crystal	symmetry	case	theory	remark	result
BaCuPSe$_{4}$	I-4, #82	-	DFT (r2SCAN)	-	elastic stiffness constant C$_{13}$ 25.43 GPa; elastic stiffness constant C$_{33}$ 26.77 GPa; elastic stiffness constant C$_{44}$ 11.91 GPa; isotropic Poisson ratio (VRH) 0.342; speed of sound (longitudinal, polycrystalline) 3.138 km/s; transverse acoustic velocity v$_{T}$ in polycrystalline form 1.538 km/s
MgCdTe2	P4/mmm	-	DFT (PBEsol)	-	elastic stiffness constant C$_{13}$ 32.73 GPa; elastic stiffness constant C$_{33}$ 94.40 GPa; elastic stiffness constant C$_{44}$ 21.77 GPa; isotropic Poisson ratio (VRH) 0.297; speed of sound (longitudinal, polycrystalline) 3.773 km/s; transverse acoustic velocity v$_{T}$ in polycrystalline form 2.026 km/s
La$_{2}$CI$_{2}$	P-3m1, #164	-	r2SCAN+D3(BJ)	-	elastic stiffness constant C$_{13}$ 10.70 GPa; elastic stiffness constant C$_{33}$ 38.65 GPa; elastic stiffness constant C$_{44}$ 8.20 GPa; isotropic Poisson ratio (VRH) 0.284
Mn$_{2}$Mo$_{3}$Pt$_{2}$Ni$_{3}$	P4/mmm, #123	-	DFT (PBEsol)	-	elastic stiffness constant C$_{13}$ 162.3 GPa; elastic stiffness constant C$_{33}$ 339.1 GPa; elastic stiffness constant C$_{44}$ 139.2 GPa; maximum atom-resolved spin moment 3.258 μB; isotropic Poisson ratio (VRH) 0.280; speed of sound (longitudinal, polycrystalline) 5.478 km/s
PbAs$_{2}$S$_{4}$	R-3m, #166	-	rev-vdW-DF2	-	elastic stiffness constant C$_{13}$ 23.83 GPa; elastic stiffness constant C$_{33}$ 48.41 GPa; elastic stiffness constant C$_{44}$ 28.08 GPa; isotropic Poisson ratio (VRH) 0.236
WMn$_{2}$Ge	P4/mmm, #123	-	DFT (PBEsol)	-	elastic stiffness constant C$_{13}$ 182.9 GPa; elastic stiffness constant C$_{33}$ 453.7 GPa; elastic stiffness constant C$_{44}$ 87.28 GPa; isotropic Poisson ratio (VRH) 0.325; speed of sound (longitudinal, polycrystalline) 5.790 km/s; transverse acoustic velocity v$_{T}$ in polycrystalline form 2.948 km/s
Ga$_{2}$TeS	R3m, #160	-	rev-vdW-DF2	-	elastic stiffness constant C$_{13}$ 11.47 GPa; elastic stiffness constant C$_{33}$ 35.33 GPa; elastic stiffness constant C$_{44}$ 8.97 GPa; isotropic Poisson ratio (VRH) 0.256
KInBr$_{3}$	R-3, #148	-	DFT (r2SCAN)	-	elastic stiffness constant C$_{13}$ 12.25 GPa; elastic stiffness constant C$_{33}$ 17.87 GPa; elastic stiffness constant C$_{44}$ 5.78 GPa; isotropic Poisson ratio (VRH) 0.363; speed of sound (longitudinal, polycrystalline) 2.508 km/s; transverse acoustic velocity v$_{T}$ in polycrystalline form 1.162 km/s
Fe4ZnGaN2	P-6m2	-	DFT (PBEsol)	doubtful: it relaxed to a cell whose proportions differ from the given one's by over 8%	elastic stiffness constant C$_{13}$ 128.8 GPa; elastic stiffness constant C$_{33}$ 305.3 GPa; elastic stiffness constant C$_{44}$ 76.45 GPa; maximum atom-resolved spin moment 0.730 μB; isotropic Poisson ratio (VRH) 0.310; speed of sound (longitudinal, polycrystalline) 6.198 km/s
RbCuC2	P42/mmc	-	DFT-LDA	doubtful: it relaxed to a cell whose proportions differ from the given one's by over 8%	elastic stiffness constant C$_{13}$ 16.69 GPa; elastic stiffness constant C$_{33}$ 23.27 GPa; elastic stiffness constant C$_{44}$ 3.83 GPa; isotropic Poisson ratio (VRH) 0.313
MoCo3Si2	P4/mmm	-	DFT (r2SCAN)	-	elastic stiffness constant C$_{13}$ 199.7 GPa; elastic stiffness constant C$_{33}$ 395.3 GPa; elastic stiffness constant C$_{44}$ 147.0 GPa; maximum atom-resolved spin moment 0.830 μB; isotropic Poisson ratio (VRH) 0.300; speed of sound (longitudinal, polycrystalline) 7.097 km/s
VS	I4$_{1}$md, #109	-	DFT (r2SCAN)	-	elastic stiffness constant C$_{13}$ 96.99 GPa; elastic stiffness constant C$_{33}$ 294.1 GPa; elastic stiffness constant C$_{44}$ 108.3 GPa; isotropic Poisson ratio (VRH) 0.226; speed of sound (longitudinal, polycrystalline) 7.996 km/s; transverse acoustic velocity v$_{T}$ in polycrystalline form 4.755 km/s
Lu$_{2}$SnSe	R-3m, #166	-	HISS	-	elastic stiffness constant C$_{13}$ 42.05 GPa; elastic stiffness constant C$_{33}$ 109.3 GPa; elastic stiffness constant C$_{44}$ 52.99 GPa; isotropic Poisson ratio (VRH) 0.247; speed of sound (longitudinal, polycrystalline) 3.526 km/s; transverse acoustic velocity v$_{T}$ in polycrystalline form 2.045 km/s
Mn4Co5	I4/mmm	-	DFT (r2SCAN)	-	elastic stiffness constant C$_{13}$ 108.6 GPa; elastic stiffness constant C$_{33}$ 233.8 GPa; elastic stiffness constant C$_{44}$ 130.2 GPa; maximum atom-resolved spin moment 3.504 μB; isotropic Poisson ratio (VRH) 0.234; speed of sound (longitudinal, polycrystalline) 5.916 km/s
Ir$_{2}$PtPd	P4/mmm, #123	-	rVV10	-	elastic stiffness constant C$_{13}$ 205.0 GPa; elastic stiffness constant C$_{33}$ 351.1 GPa; elastic stiffness constant C$_{44}$ 149.2 GPa; isotropic Poisson ratio (VRH) 0.305; speed of sound (longitudinal, polycrystalline) 4.689 km/s; transverse acoustic velocity v$_{T}$ in polycrystalline form 2.482 km/s
CdHg$_{2}$ZnTe$_{4}$	P-4m2, #115	-	DFT (r2SCAN)	-	elastic stiffness constant C$_{13}$ 36.01 GPa; elastic stiffness constant C$_{33}$ 55.52 GPa; elastic stiffness constant C$_{44}$ 21.74 GPa; isotropic Poisson ratio (VRH) 0.334; speed of sound (longitudinal, polycrystalline) 3.069 km/s; transverse acoustic velocity v$_{T}$ in polycrystalline form 1.532 km/s
Cr2NiPt5	I4/mmm	-	DFT (PBEsol)	-	elastic stiffness constant C$_{13}$ 193.3 GPa; elastic stiffness constant C$_{33}$ 374.1 GPa; elastic stiffness constant C$_{44}$ 147.3 GPa; maximum atom-resolved spin moment 2.626 μB; isotropic Poisson ratio (VRH) 0.293; speed of sound (longitudinal, polycrystalline) 4.947 km/s
HfTiMoPd	P4mm	-	GAM	-	elastic stiffness constant C$_{13}$ 101.0 GPa; elastic stiffness constant C$_{33}$ 237.9 GPa; elastic stiffness constant C$_{44}$ 74.61 GPa; isotropic Poisson ratio (VRH) 0.293; speed of sound (longitudinal, polycrystalline) 4.908 km/s; transverse acoustic velocity v$_{T}$ in polycrystalline form 2.654 km/s
TaZn$_{3}$	P-6m2, #187	-	hybrid DFT (HSE06)	-	elastic stiffness constant C$_{13}$ 62.68 GPa; elastic stiffness constant C$_{33}$ 205.2 GPa; elastic stiffness constant C$_{44}$ 69.51 GPa; isotropic Poisson ratio (VRH) 0.295; speed of sound (longitudinal, polycrystalline) 4.264 km/s; transverse acoustic velocity v$_{T}$ in polycrystalline form 2.300 km/s
Cr$_{7}$Pb	I4/mmm, #139	-	DFT (PBEsol)	doubtful	elastic stiffness constant C$_{13}$ 107.4 GPa; elastic stiffness constant C$_{33}$ 256.1 GPa; elastic stiffness constant C$_{44}$ 100.4 GPa; maximum atom-resolved spin moment 1.875 μB; isotropic Poisson ratio (VRH) 0.253; speed of sound (longitudinal, polycrystalline) 5.636 km/s
GeGaSbSe	P3m1, #156	-	r2SCAN+D3(BJ)	-	elastic stiffness constant C$_{13}$ 14.82 GPa; elastic stiffness constant C$_{33}$ 21.80 GPa; elastic stiffness constant C$_{44}$ 10.67 GPa; isotropic Poisson ratio (VRH) 0.237
As$_{2}$S$_{2}$Se	R-3m, #166	lattice fixed to that of Sc$_{2}$S$_{2}$Se	r2SCAN+D3(BJ)	-	elastic stiffness constant C$_{13}$ 11.43 GPa; elastic stiffness constant C$_{33}$ 27.30 GPa; elastic stiffness constant C$_{44}$ 17.16 GPa; isotropic Poisson ratio (VRH) 0.195
Nb2WAl	P4/mmm	-	optPBE-vdW	-	elastic stiffness constant C$_{13}$ 139.1 GPa; elastic stiffness constant C$_{33}$ 242.5 GPa; elastic stiffness constant C$_{44}$ 85.57 GPa; isotropic Poisson ratio (VRH) 0.325; speed of sound (longitudinal, polycrystalline) 5.317 km/s; transverse acoustic velocity v$_{T}$ in polycrystalline form 2.705 km/s
PtAuSb$_{2}$	P-3m1, #164	-	DFT-LDA	-	elastic stiffness constant C$_{13}$ 88.02 GPa; elastic stiffness constant C$_{33}$ 197.0 GPa; elastic stiffness constant C$_{44}$ 20.54 GPa; isotropic Poisson ratio (VRH) 0.409; speed of sound (longitudinal, polycrystalline) 3.498 km/s; transverse acoustic velocity v$_{T}$ in polycrystalline form 1.373 km/s